With DFT-r2SCAN, we obtain for RuH [Fm-3m, No. 225] a compression modulus of 298 GPa.
Calculations on Ti4AlC2Bi [P-6m2, No. 187] with DFT-r2SCAN yield a compression modulus of 134 GPa.